According to MACE-MPA-0 (machine-learned potential), IrIn2 (space group I4/mcm) has a volume of 20.7 Å³/atom.

According to r²SCAN, RhNi4Cu4 (space group I4/mmm) has a volume of 11.3 Å³/atom.

According to GGA-PBEsol, GaAlP2 (space group R-3m) has a volume of 20.6 Å³/atom.

According to PET-MAD-S 1.6 (machine-learned potential), Pd4Cu3In2 (space group C2/m) has a volume of 14.9 Å³/atom.

According to GGA-PBEsol, Ba3CaRh8In4 (space group R-3m) has a volume of 24.4 Å³/atom.

According to SevenNet-0 (machine-learned potential), ScNiAl2 (space group Cmcm) has a volume of 15.9 Å³/atom.

At the GGA-PBEsol level, Mn4GaAl5 (space group C2/m) shows a volume of 14.1 Å³/atom.

At the MACE-MPA-0 (machine-learned potential) level, Ba3SrCu2O6 (space group C2) shows a volume of 16.9 Å³/atom.

According to GGA-PBEsol, BaCaPb (space group Pnma) has a volume of 37.5 Å³/atom.

According to EAM (force field), Ag4Al (space group I4/m) has a volume of 16.9 Å³/atom.

According to GGA-PBEsol, Pt2GeSi2 (space group P2_1/m) has a volume of 16.9 Å³/atom.

According to PET-OMAD-S (machine-learned potential), W2MoGe3Si3 (space group I4mm) has a volume of 14.1 Å³/atom.

At the HSE06+D3 level, TiCl2 (space group Cm) shows a volume of 19.1 Å³/atom.

At the GGA-PBEsol level, Ca2GeTe3 (space group Immm) shows a volume of 29.6 Å³/atom.

At the GGA-PBEsol level, Zr3Zn4In2 (space group C2/m) shows a volume of 18.2 Å³/atom.

At the MACE-MPA-0 (machine-learned potential) level, AlIn3O6 (space group Cm) shows a volume of 12.5 Å³/atom.

At the MACE-MPA-0 (machine-learned potential) level, Cr4Fe (space group C2/m) shows a volume of 11.8 Å³/atom.

At the GGA-PBEsol level, Sc3Cu2Al (space group P4/mmm) shows a volume of 17.3 Å³/atom.

According to GGA-PBEsol, Ta4Nb4HfTiC10 (space group P2/m) has a volume of 11.0 Å³/atom.

According to MACE-MPA-0 (machine-learned potential), Ta4AlSi (space group I422) has a volume of 16.8 Å³/atom.

At the rigid-ion Morse (force field) level, Ba3SrMg2Si4O14 (space group Cm) shows a volume of 15.4 Å³/atom.

According to EAM (force field), PdFe2Cu2Ni2 (space group P-1) has a volume of 12.1 Å³/atom.

According to EAM (force field), TiTaCo4Ni2 (space group Pmm2) has a volume of 12.3 Å³/atom.

According to MACE-MPA-0 (machine-learned potential), ScTiCu4Al2 (space group I4_1/amd) has a volume of 14.3 Å³/atom.